Computed values

WNb (Cmmm, #65), (010) surface plane, 6.8 Å film; PET-MAD-S 1.6 (machine-learned potential); surface formation energy 2.9 J/m^2
Ru (Fm-3m), (111) surface, 6.5 Å film; DFT (PBE) (remark: doubtful: it includes the strain energy of another functional's geometry); surface formation energy 2.3 J/m^2